DFT results

rev-vdW-DF2 run on reaction Mo(CH3NCH2)(N(CH3)2)* → Mo(N(CH3)2)* + CH3NCH2* on Mo(321) finished: length of the breaking Mo-N bond in the transition state = 2.82 Å, ν_imag of the transition state (magnitude, slab frozen) = 194 1/cm, net charge on the adsorbate at the saddle point (Bader partitioning) = -1.05 e, ZPE correction to Ea,fwd = -0.06 eV
rev-vdW-DF2 run on the reaction Mo(NH)(CO)4* → Mo(CO)4* + NH* on Mo/N-terminated β-Mo2N(001) finished: length of the breaking Mo-N bond in the transition state = 2.83 Å, ν_imag of the transition state (magnitude, slab frozen) = 236 1/cm, net charge on the adsorbate at the saddle point (Bader partitioning) = -2.76 e, ZPE correction to Ea,fwd = -0.06 eV